Calculated properties

Sn4NiCu (space group P4/mmm) | HISS | calculated band gap 0.00 eV
Hg3STe2 (space group P6_3mc) | Stillinger-Weber (force field) | shear modulus (Hill average) 16.11 GPa | Young's modulus (Hill average) 43.53 GPa | elastic constant C11 70.85 GPa | elastic constant C12 39.45 GPa | elastic constant C13 35.50 GPa | elastic constant C33 76.09 GPa